Calculated properties

At the HSE12s level, Pt₂MnHf (space group I4/mmm) shows an atomic volume of 16.6 A^3/atom.